Calculated properties

According to DFT (r2SCAN), Ir4PdIn5 intermetallic in P4/mmm has an electrons per atom (filled shells, Pd 4d) of 9.4, a band centre from the Fermi level (filled shells, Pd 4d) of -3.48 eV, an electrons per atom (filled shells, Ir 5d) of 8.2, a band centre from the Fermi level (filled shells, Ir 5d) of -2.62 eV, an electrons per atom (filled shells, In 5s) of 0.9 and a band centre from the Fermi level (filled shells, In 5s) of -7.19 eV.